Simulation summary

According to r2SCAN+rVV10, the reaction H(surface) + HF(g) → F(surface) + H2(g) on (2×1)-reconstructed Ge(100) with one H on every dimer atom after H→F exchange of 0.8 per nm² (cell area 1.28 nm²) (remark: this method missed its lab check on metals) has a mean reaction energy (from zero up to this coverage) of -0.39 eV.

According to r2SCAN+rVV10, the reaction F(g) → F(surface) on bare Rh(100) following fluorine adsorption, 3.5 × 10¹⁴ cm⁻² F added (cell area 1.15 nm²) (remark: this method missed its lab check; its electronic state is in doubt) has a mean reaction energy (from zero up to this coverage) of -4.01 eV.

At the RPBE//r2SCAN+rVV10 level, the reaction HBr(g) → Br(surface) + 1/2 H2(g) on bare W(110) following bromine adsorption, 4.7 × 10¹⁴ cm⁻² Br added (cell area 0.85 nm²) (remark: r2SCAN+rVV10 missed its lab check) shows a mean reaction energy (from zero up to this coverage) of -1.64 eV.

According to r2SCAN+rVV10, the reaction O(surface) + 1/2 S2(g) → S(surface) + 1/2 O2(g) on initially bare amorphous-phase Al2O3 with 14.4 × 10¹⁴ S atoms/cm² incorporated in place of O (cell area 1.11 nm²) (remark: not checked against measurements; a rebuilt layer, which a real surface needn't reach; one patch of a glass that a learned potential made; the slab may be too thin) has a mean reaction energy (from zero up to this coverage) of 2.48 eV.

According to rev-vdW-DF2//r2SCAN+rVV10, the reaction O(surface) + Br2(g) → 2 Br(surface) + 1/2 O2(g) on rearranged, initially bare monoclinic ZrO2(001) surface in which 0.9 O atoms per nm² have each been replaced by 2 Br (cell area 1.07 nm²) (remark: not checked against measurements) has a mean reaction energy (from zero up to this coverage) of -1.21 eV.

According to rev-vdW-DF2//r2SCAN+rVV10, the reaction 1/2 H2(g) → H(surface) on 4H-SiC(000-1), with one H on each top C atom, after adsorbing 8.1 H per nm² (0.98 nm² cell) (remark: r2SCAN+rVV10 missed its lab check on metals; a rebuilt layer, which a real surface needn't reach; on the hexagonally stacked one of this polytype's two terraces) has a mean reaction energy (from zero up to this coverage) of 0.16 eV and a mean reaction energy (from 6.1 per nm² up to this coverage) of 0.31 eV.

According to r2SCAN+rVV10, the reaction HBr(g) → HBr(surface, split or whole) on initially bare GaN(10-10) surface at HBr coverage of 6.1 nm⁻² (cell area 0.99 nm²) (remark: not checked against measurements) has a mean reaction energy (from zero up to this coverage) of -3.00 eV and a mean reaction energy (from 4.1 per nm² up to this coverage) of -2.25 eV.

According to RPA@PBEsol//r2SCAN+rVV10, the reaction O(surface) + 2 HF(g) → 2 F(surface) + H2O(g) on bare anatase TiO2(001) after fluorine-for-oxygen substitution (5.5 O nm⁻² replaced, F:O exchange ratio 2:1) (cell area 1.28 nm²) (remark: not checked against measurements; the starting surface has a lower form) has a mean reaction energy (from zero up to this coverage) of -1.62 eV.

According to r2SCAN+rVV10, the reaction 1/2 F2(g) → F(surface) on bare Pd(111) following fluorine adsorption, 22.9 × 10¹⁴ cm⁻² F added (cell area 0.79 nm²) (remark: this method missed its lab check; a rebuilt layer, which a real surface needn't reach; r2SCAN+rVV10's magnetism here may be an artefact) has a mean reaction energy (from zero up to this coverage) of -2.15 eV and a mean reaction energy (from 15.3 per nm² up to this coverage) of -1.98 eV.

At the rev-vdW-DF2//r2SCAN+rVV10 level, the reaction H2S(g) → S(surface) + H2(g) on bare Au(100) following sulfur adsorption, 11.9 × 10¹⁴ cm⁻² S added (cell area 1.34 nm²) (remark: r2SCAN+rVV10 missed its lab check; a rebuilt layer, which a real surface needn't reach) shows a mean reaction energy (from zero up to this coverage) of -0.15 eV.

According to RPBE//r2SCAN+rVV10, the reaction OH(surface) + HCl(g) → Cl(surface) + H2O(g) on rearranged hexagonal La2O3(0001) surface, hydroxylated with OH groups, with 2.5 Cl/nm² substituted one-for-one for OH (cell area 1.20 nm²) (remark: not checked against measurements; a rebuilt layer, which a real surface needn't reach) has a mean reaction energy (from zero up to this coverage) of -1.05 eV and a mean reaction energy (from 0.8 per nm² up to this coverage) of -1.05 eV.

At the HSE06//r2SCAN+rVV10 level, the reaction 1/2 Cl2(g) → Cl(surface) on Cl-covered diamond(100) at 2.0 Cl atoms/nm², starting from the clean (2×1) symmetric-dimer surface (cell area 1.01 nm²) (remark: r2SCAN+rVV10 missed its lab check on metals; r2SCAN+rVV10's magnetism here may be an artefact) shows a mean reaction energy (from zero up to this coverage) of -2.05 eV.

According to RPBE//r2SCAN+rVV10, the reaction H2S(g) → S(surface) + H2(g) on initially bare NiSi(010), in the setting Pnma, whose b is the shortest axis, after adsorbing 10.6 S per nm² (1.13 nm² cell) (remark: not checked against measurements; a rebuilt layer, which a real surface needn't reach; the starting surface has a lower form) has a mean reaction energy (from zero up to this coverage) of -0.68 eV.

According to r2SCAN+rVV10, the reaction F(g) → F(surface) on F-adsorbed ZrN(100) (θ = 4.8 F/nm², initially adsorbate-free surface) (cell area 0.84 nm²) (remark: not checked against measurements) has a mean reaction energy (from zero up to this coverage) of -6.02 eV.

At the rev-vdW-DF2//r2SCAN+rVV10 level, the reaction HF(g) → F(surface) + 1/2 H2(g) on bare Cu(100) following fluorine adsorption, 15.8 × 10¹⁴ cm⁻² F added (cell area 1.01 nm²) (remark: r2SCAN+rVV10 missed its lab check; a rebuilt layer, which a real surface needn't reach) shows a mean reaction energy (from zero up to this coverage) of 0.09 eV.

According to rev-vdW-DF2//r2SCAN+rVV10, the reaction 1/2 H2(g) → H(surface) on Si(110) bearing one H per top Si atom, following adsorption of 9.6 H per nm² (cell area 1.25 nm²) (remark: r2SCAN+rVV10 missed its lab check on metals; a rebuilt layer, which a real surface needn't reach) has a mean reaction energy (from zero up to this coverage) of 0.06 eV and a mean reaction energy (from 6.4 per nm² up to this coverage) of 0.04 eV.

At the r2SCAN+rVV10 level, the reaction 1/2 O2(g) → O(surface) on clean CoSi2(111) (Si-Co-Si trilayer at the surface) after uptake of 0.9 O/nm² (cell area 1.10 nm²) (remark: not checked against measurements) shows a mean reaction energy (from zero up to this coverage) of -2.71 eV.

At the r2SCAN+rVV10 level, the reaction HCl(g) → Cl(surface) + 1/2 H2(g) on bare Co(0001) following chlorine adsorption, 6.3 × 10¹⁴ cm⁻² Cl added (cell area 0.63 nm²) (remark: this method missed its lab check) shows a mean reaction energy (from zero up to this coverage) of -1.70 eV.

At the RPBE//r2SCAN+rVV10 level, the reaction N(g) → N(surface) on bare Al(100) following nitrogen adsorption, 18.9 × 10¹⁴ cm⁻² N added (cell area 1.27 nm²) (remark: r2SCAN+rVV10 missed its lab check; a rebuilt layer, which a real surface needn't reach) shows a mean reaction energy (from zero up to this coverage) of -6.76 eV.

According to r2SCAN+rVV10, the reaction 1/2 H2(g) → H(surface) on H-adsorbed GaAs(110) (θ = 5.9 H/nm², initially adsorbate-free surface) (cell area 1.35 nm²) (remark: this method missed its lab check on metals) has a mean reaction energy (from zero up to this coverage) of -0.15 eV and a mean reaction energy (from 4.4 per nm² up to this coverage) of -0.12 eV.

At the RPBE//r2SCAN+rVV10 level, the reaction O(surface) + 1/2 S2(g) → S(surface) + 1/2 O2(g) on initially bare tetragonal SrTiO3(001), TiO2-ended, after replacing 9.9 O per nm² by S (1.21 nm² cell) (remark: not checked against measurements; a rebuilt layer, which a real surface needn't reach) shows a mean reaction energy (from zero up to this coverage) of 1.62 eV.

At the RPBE//r2SCAN+rVV10 level, the reaction 1/2 S2(g) → S(surface) on bare Ru(10-10) following sulfur adsorption, 8.7 × 10¹⁴ cm⁻² S added (cell area 0.92 nm²) (remark: r2SCAN+rVV10 missed its lab check; r2SCAN+rVV10's magnetism here may be an artefact) shows a mean reaction energy (from zero up to this coverage) of -2.69 eV and a mean reaction energy (from 6.5 per nm² up to this coverage) of -2.37 eV.

According to RPBE//r2SCAN+rVV10, the reaction 1/2 S2(g) → S(surface) on S-adsorbed TiN(100) (θ = 8.4 S/nm², initially adsorbate-free surface) (cell area 0.71 nm²) (remark: not checked against measurements; a rebuilt layer, which a real surface needn't reach; the slab may be too thin) has a mean reaction energy (from zero up to this coverage) of -0.81 eV and a mean reaction energy (from 5.6 per nm² up to this coverage) of -0.51 eV.

According to RPBE//r2SCAN+rVV10, the reaction N(surface) + 3 HCl(g) → 3 Cl(surface) + NH3(g) on initially bare NbN(100), after replacing 2.6 N per nm² by 3 Cl each (0.78 nm² cell) (remark: not checked against measurements) has a mean reaction energy (from zero up to this coverage) of -2.22 eV and a mean reaction energy (from 1.3 per nm² up to this coverage) of -1.61 eV.